Calculated properties

Formula, System, Functional, Remark, "log10 uptake-rate ratio, Cu(111) over SiO2, at 150 °C (lower bound)", "log10 uptake-rate ratio, Cu(111) over SiO2, at 250 °C (lower bound)", "Upper bound of log_10(r_Cu(111)/r_SiO2), r = uptake rate, at 150 °C", "Upper bound of log_10(r_Cu(111)/r_SiO2), r = uptake rate, at 250 °C"
bare Cu(111) versus amorphous SiO2 with 4.1 OH per nm², "initial uptake of triethylaluminium after the inhibitor (dimethylamino)trimethylsilane (100 Pa; a full layer wherever it stays), precursor at 10 Pa", transition-state theory on rev-vdW-DF2//r²SCAN+rVV10 (no better than guessing on published processes), "this method missed its lab check on sticking probabilities; first steps on ideal surfaces, not a film's selectivity; one patch of a glass that a learned potential made; the limits are for a further step that takes 1 s or no time; the slab has a lower form; this approach missed its lab check on selectivity; uptake on Cu(111) may be too high; uptake on SiO2 may be too high", 19.1, 16.0, 22.1, 19.3